First-principles data

DFT (r2SCAN) run on rhombohedral Rh4Mg3Si in No. 166 finished: Bader partial charge averaged over Mg sites = 1.59 e, Bader partial charge averaged over Rh sites = -1.33 e, Bader partial charge averaged over Si sites = 0.56 e
DFT (r2SCAN) run on orthorhombic Mo3Lu2O12 finished: Bader partial charge averaged over Lu sites = 2.32 e, Bader partial charge averaged over Mo sites = 2.78 e, Bader partial charge averaged over O sites = -1.08 e
DFT (r2SCAN) run on AuZr2S4 in Fd-3m finished: Bader partial charge averaged over Au sites = 0.27 e, Bader partial charge averaged over Zr sites = 2.08 e, Bader partial charge averaged over S sites = -1.11 e
r2SCAN+U run on cubic NpFeK2O6 in No. 225 finished: Bader partial charge averaged over K sites = 0.85 e, Bader partial charge averaged over Fe sites = 1.96 e, Bader partial charge averaged over Np sites = 2.91 e, Bader partial charge averaged over O sites = -1.09 e
DFT (r2SCAN) run on BaZn3ScGaO7 in P63mc finished: Bader partial charge averaged over Ba sites = 1.62 e, Bader partial charge averaged over Zn sites = 1.26 e, Bader partial charge averaged over Sc sites = 2.14 e, Bader partial charge averaged over Ga sites = 1.88 e, Bader partial charge averaged over O sites = -1.35 e
DFT (r2SCAN) run on tetragonal Cd4ZrMg3 in No. 123 finished: Bader partial charge averaged over Mg sites = 1.49 e, Bader partial charge averaged over Zr sites = 1.10 e, Bader partial charge averaged over Cd sites = -1.39 e
r2SCAN+rVV10 run on monoclinic C16H12CdN6S4 in No. 14 finished: Bader partial charge averaged over Cd sites = 1.32 e, Bader partial charge averaged over C sites = 0.26 e, Bader partial charge averaged over N sites = -1.39 e, Bader partial charge averaged over H sites = 0.19 e, Bader partial charge averaged over S sites = 0.15 e
DFT (r2SCAN) run on rhombohedral Mg3Si9B36C in No. 160 finished: Bader partial charge averaged over Mg sites = 1.72 e, Bader partial charge averaged over Si sites = 1.11 e, Bader partial charge averaged over B sites = -0.35 e, Bader partial charge averaged over C sites = -2.51 e